crystal; space group; theory; remark; energy of mixing from NbRu3 and TaRu3 in the Pm-3m structure [meV/atom]
TaNb3Ru12; Im-3m; revTPSS; doubtful: it includes the strain energy of another functional's geometry; -0.633